First-principles data

r²SCAN gives Cs2Sr2W3O12 (P2_13, no. 198) a calculated Eg of 5.17 eV.
DD-RSH-CAM with spin-orbit coupling predicts that BiSb3O6 (P1, no. 1) has a calculated Eg of 3.92 eV.
HSE predicts that Ge4Te3I2 (P-3m1, no. 164) has a calculated Eg of 0.87 eV.
HSE gives potassium calcium iodide (Cmcm, no. 63) a calculated Eg of 4.62 eV.
HSE predicts that K3Na3(NO2)Br5 (Cm, no. 8) has a calculated Eg of 4.68 eV.
r²SCAN predicts that cadmium hexafluorozirconate (Fm-3m, no. 225) has a calculated Eg of 6.84 eV.
HSE gives Ba2H3Cl (P-3m1, no. 164) a calculated Eg of 3.04 eV.
r²SCAN gives Ac3Te4 (I-43d, no. 220) a calculated Eg of 0.00 eV.